Calculated properties

According to r²SCAN+rVV10, In2 S2 Se1 [P-3m1, #164] has a 5s orbital population per In atom (occupied states) of 0.9, a centre of gravity of the occupied In 5s states with respect to the top of the valence band of -5.70 eV, a 5p orbital population per In atom (occupied states) of 1.5, a 4p orbital population per Se atom (occupied states) of 4.6, a centre of gravity of the occupied Se 4p states with respect to the top of the valence band of -2.08 eV and a 3p orbital population per S atom (occupied states) of 4.6.
At the r²SCAN+rVV10 level, PdTe₂ (palladium ditelluride) [Cmce, #64] (remark: elastically unstable) shows a theoretical density of 7.78 g/cm3. Measurements on PdTe2 (CdI2 type, P-3m1) find a density of 8.29 g/cm³ (polycrystal).